DFT results

compound	symmetry	method	remark	E_form [eV atom⁻¹]	measured
ScIn3O4Cl2Br2	#42	MACE-MPA-0+D3(BJ) (machine-learned potential)	-	-1.93	-
Al4CS4	#36	LDA	-	-0.85	-
NiCu3	Pm-3m	r2SCAN+rVV10	-	0.02	-
Sr3SiO	Imma	PBEsol	-	-1.39	-
Hf2MnN	#63	r2SCAN	-	-0.98	-
kesterite CZTSe	-	PET-OMat-S (machine-learned potential)	-	-0.39	formation enthalpy -391.91 kJ/mol (298 K, calorimetry from elements)
IrNiCu4	#123	SCAN+rVV10	-	0.11	-
Au5Sn2	#123	OFR2	doubtful: it includes the strain energy of another functional's geometry	-0.01	-
LuAu2In2	#139	AM05	doubtful: it includes the strain energy of another functional's geometry	-0.37	-
Sr2SnPbO6	Cm	SevenNet-l3i5+D3(BJ) (machine-learned potential)	-	-2.01	-
YRh2Sn	#139	PBEsol	-	-0.80	-
Cd3Se2Te	I-4m2	PET-OMat-S+D3(BJ) (machine-learned potential)	-	-0.48	-
Ag2ZnGeSe3S	#8	HSE06	-	-0.42	-
V3HfCN3	#107	PBEsol	-	-1.10	-
KYSSe	#160	LAK	-	-2.12	-
W2IrRh5	#38	r2SCAN	-	-0.30	-
ordered Zr0.5Ti0.5Br4	#3	r2SCAN+D3(BJ)-ATM	-	-1.69	-
Ba2SrBi2	#164	PET-OMat-S+D3(BJ) (machine-learned potential)	-	-0.85	-
K2GeCl6	#87	LDA	doubtful: it includes the strain energy of another functional's geometry	-1.56	-
Al2NP	#156	vdW-DF2	-	-0.93	-
HfCuNi	#107	HSE06	doubtful: it includes the strain energy of another functional's geometry	-0.33	-
Cu5In	R32	HSE06	-	-0.01	-
CoNi5	Cmmm	PBEsol	-	0.00	-
NaFeO3	#148	r2SCAN	-	-1.50	-
CsIrS2	#164	r2SCAN	-	-0.81	-
Cu3Ga	#225	LDA	-	-0.10	-
Pt3SeS5	#146	r2SCAN+D3(BJ)	-	-0.51	-
In2AgSn2	#156	LAK	doubtful: it includes the strain energy of another functional's geometry	0.19	-
barium azide	#70	r2SCAN+D3(BJ)	-	-0.27	BaN6 (P21/m): formation enthalpy -22.3 kJ/mol (298.15 K)
CaBiBO4	#12	r2SCAN	-	-2.36	-
ordered Zr0.5Hf0.5Ru	#123	optB86b-vdW	-	-0.72	-
VTa2Nb2	C2/m	PBEsol	-	0.05	-